formula  space group  system  measured  method  remark  result
ilmenite magnesium metastannate  -  (0001) in-plane biaxial strain of -1.5%  MgSnO3 (phase not stated): optical gap = 3.38 eV (film, direct allowed, spray-deposited from 1:1 Mg:Sn solution, annealed at 500 C, Tauc plot)  PBE0@PBE  -  calculated electronic band gap 5.31 eV
tetragonal In1 S1 Se1 Tl1  P4/mmm  at a pressure of 1 GPa  -  PET-OMAD-S (machine-learned potential)  -  volume per atom 23.6 Å³ per atom
hexagonal tin molybdenum sulfide (SnMoS4)  P-6m2  -  -  hybrid DFT (HSE06)  -  calculated electronic band gap 0.53 eV
orthorhombic boron nitride  Fmm2  +2% strain along [010], no Poisson relaxation  unstrained BN (hexagonal, P63/mmc): band gap = 6.4 eV (approximate)  HSE06@PBE  -  calculated electronic band gap 4.73 eV
Hf3Sn  Fm-3m  -  -  PW91  -  E_form -0.01 eV/atom
TiAl  P-6m2  +0.8% biaxial strain in the (11-20) plane  -  EAM (force field)  -  energy difference ΔE with respect to the unstrained lattice 0.801 meV/atom; average in-plane stress (σ_xx + σ_yy)/2 (tensile > 0) 0.899 GPa
corundum-type Mg4Ta2O9  -  -  -  DFT (r2SCAN)  -  calculated electronic band gap 4.79 eV
monoclinic copper indium scandium oxide (Cu4In3ScO8)  P2/m  -  -  DFT (PBEsol)  without LO-TO splitting  ω_max(Γ) 719 cm⁻¹